First-principles data

Formula & Symmetry & Method & Result \\
\hline
Mn2As3 & C2/m & r2SCAN + spin-orbit coupling & magnetocrystalline anisotropy field μ₀H_A 0.31 T; magnetic hardness parameter κ 0.45; theoretical (BH)_max 118 kJ/m³ \\
Rh2VGe & I4/mmm & r2SCAN + spin-orbit coupling & magnetocrystalline anisotropy field μ₀H_A 5.8 T \\